Calculated properties

At the PET-OMAD-S (machine-learned potential) level, hcp titanium (-3.6% biaxial strain in the (0001) plane, other dimensions held) (remark: without LO-TO splitting) shows a top zone-centre optical mode of 250 cm-1.
According to PBEsol, MoNbTaP₃ (P3m1) (remark: without LO-TO splitting) has a top zone-centre optical mode of 420 cm-1.
According to MACE-MPA-0 (machine-learned potential), RuMoWTa (F4̄3m) (remark: without LO-TO splitting) has a top zone-centre optical mode of 214 cm-1.
According to PET-OMAD-S (machine-learned potential), GaRhLi₂ (F4̄3m) (remark: without LO-TO splitting) has a top zone-centre optical mode of 431 cm-1.
At the PBEsol level, MoTa₂N₃ (P6̄m2) (remark: without LO-TO splitting) shows a top zone-centre optical mode of 601 cm-1.
According to PBEsol, AgZnP (F-43m) (remark: without LO-TO splitting) has a top zone-centre optical mode of 159 cm-1.
According to PBEsol, rock-salt niobium monocarbide (remark: without LO-TO splitting) has a top zone-centre optical mode of 544 cm-1. As measured, NbC (Fm-3m) has a zone-centre TO phonon of 17 THz (zone-centre optical mode, TO and LO not distinguished).
According to PBEsol, rock-salt SrTe (Fm-3m) (remark: without LO-TO splitting) has a top zone-centre optical mode of 120 cm-1.
According to PET-OMat-S (machine-learned potential), InB₂N₂P (P3m1) (remark: without LO-TO splitting) has a top zone-centre optical mode of 1177 cm-1.
According to LDA, vacancy-ordered double perovskite cesium tellurium iodide (remark: without LO-TO splitting) has a top zone-centre optical mode of 169 cm-1.
At the PBEsol level, MgGa2GeN4 (I-4) (remark: without LO-TO splitting) shows a top zone-centre optical mode of 694 cm-1.
At the PBEsol level, Ru₃Ag (I4/mmm) (remark: without LO-TO splitting) shows a top zone-centre optical mode of 230 cm-1.